Calculated properties

Formula	System	Theory	Remark	XPS chemical shift of Ti 2p3/2 from the substrate component [eV]
bare TiN(100)	surface Ti atom (bonded to 5 N, and to F of the adsorbate; 0.2 Å above the adsorbate-free surface's top heavy atom; one of 3 alike) beside reacted SF4 (split into FS (on Ti) and 3 × F (on Ti)), coverage 0.86 per nm²	PBEsol ΔSCF on r2SCAN+rVV10 geometries	its lab check passed, but had no case like this; other products may be lower	0.87
pristine anatase TiO2(101)	surface Ti atom (bonded to 5 O, and to N of the adsorbate; 0.8 Å below the adsorbate-free surface's top heavy atom) beside intact adsorbed aniline, θ = 0.86 nm⁻²	PBEsol ΔSCF on r2SCAN+rVV10 geometries	less sure, as electrons probably drifted into a level that the hole pulls down; less sure for a transition metal in a compound	-0.13